Ni₉CaSi₂ in I4₁/amd / r2SCAN meta-GGA / calcium 3d density of states at the Fermi energy per eV per calcium atom: 0.17 / nickel 3d density of states at the Fermi energy per eV per nickel atom: 0.95 / silicon 3p density of states at the Fermi energy per eV per silicon atom: 0.17
SnSb₃P₄O₁₆ in Pm / r2SCAN meta-GGA / ρ: 4.32 g/cm^3
CrSc₃S₆ in R-3 / r2SCAN meta-GGA / shear modulus μ: 45.8 GPa / modulus of elasticity in tension: 113 GPa / Poisson's ratio: 0.23 / ρ: 3.12 g/cm^3 / bulk modulus −V(∂P/∂V): 70.2 GPa / universal elastic anisotropy index: 0.04
GeB₂F₈ in C2/m / r2SCAN+rVV10 / Ge-site Vzz: -4.98 ×10²¹ V/m² / electric field gradient asymmetry η at the germanium nucleus: 0.17 / absolute value of eQV_zz/h at the germanium nucleus: 23.6 MHz / highest nuclear quadrupole resonance frequency of germanium: 3.93 MHz / B-site Vzz: -0.30 ×10²¹ V/m² / electric field gradient asymmetry η at the boron nucleus: 0.36